formula & space group & method & volume [Å^3/atom] \\
\hline
Ta$_{4}$FeSe$_{8}$ & P6$_{3}$/mmc & r²SCAN & 20.7 \\
Cd$_{2}$Cs$_{2}$F$_{7}$ & C2/m & r²SCAN & 19.9 \\
C$_{14}$H$_{8}$Cu$_{2}$N$_{6}$O & C2/c & r²SCAN+rVV10 & 10.6 \\
MoV$_{2}$BaO$_{8}$ & C2/m & r²SCAN+U & 16.1 \\
PtC$_{4}$N$_{2}$H$_{16}$Cl$_{6}$ & Immm & r²SCAN+rVV10 & 13.2 \\
ZnPd$_{3}$Ba$_{2}$Sb$_{4}$ & P$\bar{4}$m2 & r²SCAN+rVV10 & 24.4 \\
PuBe$_{2}$KCl$_{8}$ & R$\bar{3}$ & r²SCAN+rVV10 & 24.3 \\
Mg2Zn3Si & R-3m & r²SCAN & 16.3 \\
Ti6InSb & Pm-3 & r²SCAN & 18.2 \\
Pa$_{2}$MnPbO$_{8}$ & Cmmm & r²SCAN & 14.6 \\
NaGeWO5 & C2/c & r²SCAN+U & 12.7 \\
SnMnSc$_{2}$C & P4/mmm & r²SCAN & 17.1 \\